K₂Na₅F (0001) [P-3m1] was studied in r2SCAN, where its E_surf equals 0.24 J/m^2. Within HSE06, Ag₃Cd₃Ga₁₁Te₂₀ [R3] is found to have a theoretical direct band gap of 1.97 eV. Within r2SCAN+rVV10, GaSi₄As (21-30) [P6₃mc] is found to have an E_surf of 1.46 J/m^2. Within r2SCAN+U with independent particles and r2SCAN+U's gap, La₅Mo₂O₁₂ [C2] is found to have an independent-particle electronic dielectric constant of 4.81, an α(589 nm) of 0.77 per μm and a photovoltaic efficiency limit for an absorber thickness of 30 nm of 1.7 %. Within r2SCAN+rVV10, Sn₂SbO₆ [P4₂/mnm] is found to have a smallest principal plasma frequency ħω_p of 2.46 eV, an ωp,mid/ωp,max (principal values) of 1, a solar absorptance of a flat surface of 74 %, a light transmittance τv of a layer of thickness 10 nm under daylight illumination of 79 %, a localised surface plasmon Q factor (−ε1/ε2) for 633 nm light of 0.00 and a reflectance R at λ = 633 nm of 16 %. Na₂Li₂BaBi₂ [R-3m] was studied in HSE06+D3, where its theoretical Eg equals 0.99 eV. Within HSE06, MnMoO₄ [Cm] is found to have a ΔEf of -1.91 eV/atom. Measurements on MnMoO4 (C2/m) find a formation enthalpy of -284.8 kcal/mol (298 K, solution calorimetry). Within r2SCAN+rVV10, Sb₂Te₂S [R-3m] is found to have a mean atomic volume of 30.0 A^3/atom. chalcopyrite AgInSe₂ [I-42d] (gap: HSE06, wavelength: 1550, thickness: 500) was studied in r2SCAN+rVV10, where its theoretical Kane energy EP of the lowest direct interband transition equals 2.31 eV. Within r2SCAN, TlBiP2Se6 [P21] is found to have a magnetic moment per atom of 0.00 μB/atom. Ru₂ZnIn₄Sn [P4₂/m] (temperature: 600, bands: hse06, carriers: holes, doping: 19) was studied in AMSET without the carriers' screening of phonons (r2SCAN's bands fitted to HSE06's, with spin-orbit coupling), where its AMSET-predicted Seebeck coefficient α at nh = 10¹⁹ cm⁻³ and T = 600 K equals 386 μV/K, its AMSET power factor S²σ at optimal hole doping at 600 K equals 37.8 μW/(cm K²), its doping-optimised p-type AMSET power factor along the most favourable axis at 600 K equals 49.2 μW/(cm K²), its p-type power factor anisotropy at 600 K (AMSET, best-axis peak over worst-axis value at the same doping) equals 1.5 and its dimensionless figure of merit at 600 K, optimized over hole concentration, for an assumed phonon thermal conductivity equals 1.26. Within r2SCAN, the (130) surface of CsBaBiUO7 [Imma] (remark: may be polar) is found to have an E_surf of 0.79 J/m^2. Within r2SCAN, LiSiBS4 [I-4] is found to have a shear modulus of 31 GPa and a Young modulus of 76 GPa. CuHg₂AlS₄ [I-4] was studied in r2SCAN, where its bulk modulus K equals 71 GPa. Within HSE06, TlAg₂InO₄ [P-3m1] is found to have a magnetic moment per atom of 0.00 μB/atom. Cs₂Rb₈Cr₁₁Te₁₆ [Cm] was studied in r2SCAN, where its ΔEf equals -0.73 eV/atom.